When HfGeSi<sub>4</sub>N<sub>8</sub> [R3m, #160] is calculated with DFT-PBEsol (remark: doubtful: it includes the strain energy of another functional's geometry), the energy relative to the composition-weighted average of GeSi<sub>2</sub>N<sub>4</sub> and HfSi<sub>2</sub>N<sub>4</sub> in their R3m forms is 40.81 meV/atom.